{"compound": "tetragonal ZrY2O3", "space_group": "I4/mmm, #139", "system": "at the lattice parameters of Y2ZrN3", "method": "WC", "remark": "doubtful", "electronic DOS in a window of about ±0.2 eV centered on the Fermi energy [states/eV per atom]": 0.352}
{"compound": "rhombohedral W2GaCuO6", "space_group": "R3, #146", "system": "(0001) plane strained biaxially by +0.8%", "method": "HSE06", "electronic DOS in a window of about ±0.2 eV centered on the Fermi energy [states/eV per atom]": 0.390, "elastic strain energy [meV/atom]": 1.297, "mean biaxial stress (tension positive) [GPa]": 2.378}